Simulation summary

compound; symmetry; theory; bulk modulus [GPa]
CsTl2InCl6; R3, No. 146; PBEsol; 16
HgGeO3; R-3c, No. 167; MACE-MPA-0 (machine-learned potential); 167
W3Mo3Al2; R32; PET-OMAD-S (machine-learned potential); 237
Ag2AlBO4; I-4; SevenNet-0 (machine-learned potential); 140
Cd4MgTe5; I-4m2; PBEsol; 40
Cs2LiAg3Cl4I2; P1, No. 1; PBEsol; 10
Hf4W; I4/m; PBEsol; 119
Ti4Mn; I4/m, No. 87; SevenNet-l3i5 (machine-learned potential); 120